Computed values

formula & space group & theory & remark & energy relative to the Pbcn phase [meV/atom] \\
\hline
CSe₂ & P3̄m1, #164 & r2SCAN & doubtful: it includes the strain energy of another functional's geometry & 831.8 \\
fluorite-type SnO₂ & - & HSE06 & - & 282.6 \\
anatase TiO₂ & I4₁/amd, #141 & HSE03 & doubtful: it includes the strain energy of another functional's geometry & -28.20 \\
anatase-type ZrO2 & I41/amd & rigid-ion Morse (force field) & - & 96.58 \\
CO2 & Fm-3m & RPA@r2SCAN & - & 3780 \\